First-principles data

- bare a-Al2O3 surface, surface O atom (bonded to 2 Al, and to Al of the adsorbate; 0.2 Å above the adsorbate-free surface's top heavy atom) beside intact adsorbed AlCl3, coverage 0.90 × 10¹⁴ cm⁻²: r2SCAN+rVV10 (remark: one small patch, and a learned potential made the glass; partly dissociated, with a bond stretched by over 18%; a bond of the surface opens) minimum bond distance r_min(O–Al) 1.77 Å, largest bonded O–Al distance 1.87 Å, d(O–Al_ads) 1.86 Å